Computed values

Q: What does HSE06 + spin-orbit coupling give for Ag$_{2}$SnTeSe$_{2}$ [Cmc2$_{1}$, no. 36]?
A: The σ/τ (undoped, 600 K) is 0.0069 ×10¹⁸ per Ω m s and the σ/τ (undoped, 900 K) is 0.095 ×10¹⁸ per Ω m s.